Computed values

- PdCo2Ge2 (space group P4/mbm), (101) surface, 8.8 Å film: optB88-vdW calculated bandgap energy 0.00 eV
- HfIrAl2 (space group Cmcm): DFT-HSE06 calculated bandgap energy 0.00 eV
- indium telluride (In₂Te₃) (space group P1, no. 1), isolated sheet, 1 ML: OFR2 calculated bandgap energy 0.92 eV [measured: bulk In2Te3 (F-43m): band gap = 1.0 eV (298 K)]
- calcium magnesium copper phosphide (CaMgCu₂P₂) (space group P3̄m1, no. 164), (112̄0) face, 5.9 Å slab: DFT-HSE06 calculated bandgap energy 0.64 eV
- CoTeMoO₆ (space group P2₁2₁2, no. 18), isolated sheet, 2 layers thick: DFT-r2SCAN (remark: not the ground state) calculated bandgap energy 1.58 eV
- Cs₂Pb₂STe₂ (space group C2/m, no. 12): DFT-HSE06 calculated bandgap energy 1.39 eV
- K-Li-Ac-Bi compound KLi₂AcBi₂ (space group P3̄m1, no. 164), (112̄0) face, 4.9 Å slab: DFT-HSE06 calculated bandgap energy 1.19 eV
- neptunium arsenide (NpAs₂) (space group P4/nmm, no. 129): DFT-HSE06 calculated bandgap energy 0.00 eV
- barium calcium sulfide (Ba₂CaS₃) (space group Immm, no. 71), (001) face, 13.0 Å slab: DFT (LDA) calculated bandgap energy 2.07 eV
- strontium magnesium bismuth iodide (SrMgBiI) (space group R3̄m, no. 166), isolated sheet, 1 ML: HISS calculated bandgap energy 2.11 eV
- Ti-Mn-Fe-Co compound TiMnFeCo (space group F4̄3m, no. 216), (110) face, 6.1 Å slab: vdW-DF-C09 (remark: doubtful) calculated bandgap energy 0.00 eV
- silver chloride (AgCl), thin (001)-oriented layer, roughly 8 Å in thickness, outermost Ag sites occupied by Na: DFT-HSE06 calculated bandgap energy 3.51 eV
- Hf-Mo-Ru compound Hf₅MoRu₄ (space group P4/mmm, no. 123), (110) face, 9.1 Å slab: DFT-HSE06 calculated bandgap energy 0.00 eV
- Cu3Au-type VIr₃(311) surface, 6.9 Å slab: DFT-PBEsol calculated bandgap energy 0.00 eV
- chalcopyrite CdSnP2 (space group I-42d): DFT-HSE06 calculated bandgap energy 1.21 eV [measured: band gap = 1.17 eV (chalcopyrite)]
- indium gallium aluminum phosphide (InGa₂AlP₄) (space group P3m1, no. 156): HISS calculated bandgap energy 2.21 eV
- Au-Ag compound Au₂Ag₃ (space group Fdd2, no. 43): DFT-HSE06 calculated bandgap energy 0.00 eV
- BaPtGa (space group P4/nmm): DFT-HSE06 calculated bandgap energy 0.00 eV
- rubidium platinum arsenide (Rb₄PtAs₂) (space group R3̄m, no. 166), (112̄0) face, 8.7 Å slab: DFT-HSE06 calculated bandgap energy 0.00 eV
- vanadium cobalt silicide (VCoSi) (space group R3̄m, no. 166), (112̄0) face, 3.7 Å slab: DFT-PBEsol calculated bandgap energy 0.00 eV
- AlB2 (space group P6/mmm): SCAN+rVV10 calculated bandgap energy 0.00 eV
- platinum gallium silicide (Pt₂GaSi) (space group P2₁/m, no. 11), (001) face, 12.5 Å slab: DFT-HSE06 calculated bandgap energy 0.00 eV
- L12 Pd₃Sn(311) surface (space group Pm3̄m, no. 221), 4.8 Å slab: DFT-HSE06 calculated bandgap energy 0.00 eV
- Ru-Rh-Pt compound Ru₂Rh₃Pt₄ (space group C2/m, no. 12), (001) face, 11.6 Å slab: HISS calculated bandgap energy 0.00 eV